Calculated properties

Q: What does SevenNet-0 (machine-learned potential) give for trigonal Co2Ga3 (space group P-3m1) (+2% uniaxial strain along [0001], other dimensions held)?
A: The strain-induced change in total energy is 3.970 meV atom⁻¹ and the σ_uniaxial (tensile > 0) is 4.572 GPa.

Task: estimate the r²SCAN+D3(BJ) result for monoclinic C12H8AuN5O3 (space group C2) (+0.75% biaxial strain in the (001) plane).
Answer: strain-induced change in total energy 0.111 meV atom⁻¹ and average of the two in-plane principal stresses (tension taken as positive) 0.286 GPa